Computed values

Calculations on V_O + 1H defect complex in a-InGaZnO₄ (3 K/ps quench) (H bound to Zn/In at 1.72/1.96 Å, q = +1, no O closer to H than the one at 2.58 Å) with r²SCAN (remark: a learned potential made the glass; this method's wavenumbers just missed their lab check) yield a highest hydrogen mode frequency, harmonic of 1298 cm⁻¹ and a Bader charge on H of -0.45 e.
With r²SCAN, we obtain for an O vacancy occupied by a single H atom in amorphous In-Ga-Zn-O (In:Ga:Zn = 1:3:2) (defect charge +1, H bridging two Ga at 1.72 and 1.74 Å, H to nearest O 2.66 Å) (remark: a learned potential made the glass; this method's wavenumbers just missed their lab check) a highest hydrogen mode frequency, harmonic of 1564 cm⁻¹ and a Bader charge on H of -0.48 e.
With r²SCAN, we obtain for an H at an O vacancy site in amorphous In Zn oxide with In and Zn in the atomic ratio 1:5 (q = -1, d(H–Zn) = 1.60, 1.79, 2.22 Å, shortest d(H–O) = 2.30 Å) (remark: a learned potential made the glass; this method's wavenumbers just missed their lab check) a highest hydrogen mode frequency, harmonic of 1638 cm⁻¹ and a Bader charge on H of -0.43 e.
Calculations on interstitial H in amorphous In-Ga-Sn oxide (In:Ga:Sn = 4:1:1) (charge -1, with H bonded to In at 1.92 Å, In at 1.95 Å, and 2.44 Å from the nearest O) with r²SCAN (remark: a learned potential made the glass; this method's wavenumbers just missed their lab check) yield a highest hydrogen mode frequency, harmonic of 1485 cm⁻¹ and a Bader charge on H of -0.46 e.
With r²SCAN, we obtain for interstitial H in amorphous In-Ga-Sn-Zn oxide (In:Ga:Sn:Zn = 2:1:1:2) (defect charge -1, H bridging two Zn at 1.63 and 1.79 Å, H to nearest O 2.49 Å) (remark: a learned potential made the glass; this method's wavenumbers just missed their lab check) a highest hydrogen mode frequency, harmonic of 1545 cm⁻¹ and a Bader charge on H of -0.44 e.
Calculations on an O vacancy occupied by a single H atom in amorphous In-Ga-Zn-O (In:Ga:Zn = 1:3:6) (defect charge -1, H bridging two Zn at 1.61 and 1.87 Å, H to nearest O 2.69 Å) with r²SCAN (remark: a learned potential made the glass; this method's wavenumbers just missed their lab check) yield a highest hydrogen mode frequency, harmonic of 1598 cm⁻¹ and a Bader charge on H of -0.43 e.
Calculations on an H at an O vacancy site in amorphous Ga Zn oxide with Ga and Zn in the atomic ratio 1:2 (H bound to Ga/Zn at 1.68/1.94 Å, q = +1, no O closer to H than the one at 2.84 Å) with r²SCAN (remark: a learned potential made the glass; this method's wavenumbers just missed their lab check) yield a highest hydrogen mode frequency, harmonic of 1463 cm⁻¹ and a Bader charge on H of -0.47 e.
With r²SCAN, we obtain for interstitial H in non-crystalline In₂O₃ (defect charge -1, H bridging two In at 1.86 and 1.92 Å, H to nearest O 2.47 Å) (remark: a learned potential made the glass; this method's wavenumbers just missed their lab check) a highest hydrogen mode frequency, harmonic of 1560 cm⁻¹ and a Bader charge on H of -0.45 e.
With r²SCAN, we obtain for an H at an O vacancy site in amorphous Ga Zn oxide with Ga and Zn in the atomic ratio 1:1 (-1 charge state, H coordinated to one Ga (1.69 Å) and two Zn (1.90, 1.90 Å), nearest O 2.47 Å from H) (remark: a learned potential made the glass; this method's wavenumbers just missed their lab check) a highest hydrogen mode frequency, harmonic of 1508 cm⁻¹ and a Bader charge on H of -0.50 e.
Calculations on an O vacancy holding one H in amorphous Ga2O3 (charge -1, with H bonded to Ga at 1.54 Å, Ga at 2.13 Å, and 2.32 Å from the nearest O) with r²SCAN (remark: a learned potential made the glass; this method's wavenumbers just missed their lab check) yield a highest hydrogen mode frequency, harmonic of 2050 cm⁻¹ and a Bader charge on H of -0.41 e.
With r²SCAN, we obtain for an O vacancy holding one H in amorphous In-Zn oxide (In:Zn = 2:1) (charge +1, with H bonded to In at 1.84 Å, In at 2.17 Å, and 2.44 Å from the nearest O) (remark: a learned potential made the glass; this method's wavenumbers just missed their lab check) a highest hydrogen mode frequency, harmonic of 1409 cm⁻¹ and a Bader charge on H of -0.46 e.
Calculations on interstitial H in amorphous Ga-Zn oxide (Ga:Zn = 5:1) (charge -1, with H bonded to Ga at 1.68 Å, Ga at 1.99 Å, Ga at 2.18 Å, and 2.34 Å from the nearest O) with r²SCAN (remark: a learned potential made the glass; this method's wavenumbers just missed their lab check) yield a highest hydrogen mode frequency, harmonic of 1485 cm⁻¹ and a Bader charge on H of -0.51 e.
Calculations on an O vacancy occupied by a single H atom in amorphous In-Ga-Zn-O (In:Ga:Zn = 1:2:1) (H bound to Zn/In at 1.66/1.87 Å, q = +1, no O closer to H than the one at 2.69 Å) with r²SCAN (remark: a learned potential made the glass; this method's wavenumbers just missed their lab check) yield a highest hydrogen mode frequency, harmonic of 1692 cm⁻¹ and a Bader charge on H of -0.44 e.
With r²SCAN, we obtain for an O vacancy occupied by a single H atom in amorphous In-Ga-Zn-O (In:Ga:Zn = 2:3:1) (defect charge -1, H bridging two Zn at 1.64 and 1.66 Å, H to nearest O 2.48 Å) (remark: a learned potential made the glass; this method's wavenumbers just missed their lab check) a highest hydrogen mode frequency, harmonic of 1531 cm⁻¹ and a Bader charge on H of -0.45 e.
Calculations on interstitial H in amorphous Ga-Zn oxide (Ga:Zn = 2:1) (charge -1, with H bonded to Ga at 1.56 Å, Ga at 2.04 Å, and 2.35 Å from the nearest O) with r²SCAN (remark: a learned potential made the glass; this method's wavenumbers just missed their lab check) yield a highest hydrogen mode frequency, harmonic of 1955 cm⁻¹ and a Bader charge on H of -0.44 e.
Calculations on an O vacancy occupied by a single H atom in amorphous In-Ga-Zn-O (In:Ga:Zn = 1:4:1) (H bound to Ga/In at 1.52/2.10 Å, q = -1, no O closer to H than the one at 2.52 Å) with r²SCAN (remark: a learned potential made the glass; this method's wavenumbers just missed their lab check) yield a highest hydrogen mode frequency, harmonic of 2111 cm⁻¹ and a Bader charge on H of -0.42 e.